Computed values

dissociation of adsorbed N2H4 into adsorbed NH2NH and H on the Rh(111) surface precovered with 1.9 MeCp ligands per nm², in-plane cell area 1.57 nm² by rev-vdW-DF2 (remark: this method missed its lab check on clean surfaces' barriers; any barrier to entering the layer is left out) -> apparent activation energy relative to the gas-phase reactant -0.43 eV
amorphous oxide of In and Ga in the atomic ratio 1:2, O atom (bonded to 2 In and 1 Ga; 3.02 Å from the defect) at an O vacancy holding one H (charge -1; as H on metal; the missing O was bonded to 3 Ga; nearest metals Ga at 2.0 Å, Ga at 2.0 Å, Ga at 2.6 Å, In at 3.2 Å and Ga at 3.3 Å) by LAK on r2SCAN geometries (remark: such values missed their lab check; a learned potential made the glass; metals trap two of the electrons, and in HSE06 such forms are almost never as stable as charge +1) -> ¹⁷O QCC (C_Q) 5.06 MHz